- an isolated pair of neutral H and Cu atoms, lowest electronic state found, positive if the Cu end is positive: scalar-relativistic r2SCAN dipole moment function μ(R) at R = 0.05 Å 0.33 D, dipole moment function μ(R) at R = 0.07 Å 0.42 D, dipole moment function μ(R) at R = 0.1 Å 0.47 D, dipole moment function μ(R) at R = 0.125 Å 0.51 D, dipole moment function μ(R) at R = 0.15 Å 0.55 D, dipole moment function μ(R) at R = 0.2 Å 0.64 D
- gaseous Ni(dmap), name: (1-dimethylamino-2-propoxo)nickel: ωB97M-V without VV10//ωB97X-D3(BJ) molecular dipole moment 5.05 D
- gaseous GeCl3(NSi2H6), name: trichloro(disilylamino)germane: ωB97M-V without VV10//ωB97X-D3(BJ) molecular dipole moment 1.46 D
- gaseous IrO2(OH)2, name: dihydroxodioxoiridium: ωB97M-V without VV10//ωB97X-D3(BJ) molecular dipole moment 2.53 D
- free pair of neutral xenon and bismuth atoms, lowest electronic state found, positive if the Bi end is positive: scalar-relativistic r2SCAN dipole moment function μ(R) at R = 4 Å -0.27 D
- free pair of neutral argon and calcium atoms, lowest electronic state found, positive if the Ca end is positive: scalar-relativistic r2SCAN dipole moment function μ(R) at R = 0.2 Å 0.55 D, dipole moment function μ(R) at R = 0.25 Å -0.58 D, dipole moment function μ(R) at R = 0.3 Å -0.16 D, dipole moment function μ(R) at R = 0.35 Å 3.71 D, dipole moment function μ(R) at R = 0.4 Å 3.56 D, dipole moment function μ(R) at R = 0.45 Å 3.32 D
- free pair of neutral cobalt and xenon atoms, lowest electronic state found, positive if the Xe end is positive: scalar-relativistic r2SCAN dipole moment function μ(R) at R = 0.3 Å -0.95 D, dipole moment function μ(R) at R = 0.35 Å 1.94 D, dipole moment function μ(R) at R = 0.4 Å -0.72 D, dipole moment function μ(R) at R = 0.45 Å -0.18 D, dipole moment function μ(R) at R = 0.5 Å -0.58 D, dipole moment function μ(R) at R = 0.6 Å -0.23 D
- free pair of neutral ruthenium and cadmium atoms, lowest electronic state found, positive if the Cd end is positive: scalar-relativistic r2SCAN dipole moment function μ(R) at R = 1.4 Å -3.00 D, dipole moment function μ(R) at R = 1.5 Å -2.34 D, dipole moment function μ(R) at R = 1.6 Å -1.51 D, dipole moment function μ(R) at R = 1.8 Å -1.03 D, dipole moment function μ(R) at R = 2 Å -0.63 D, dipole moment function μ(R) at R = 2.2 Å -0.15 D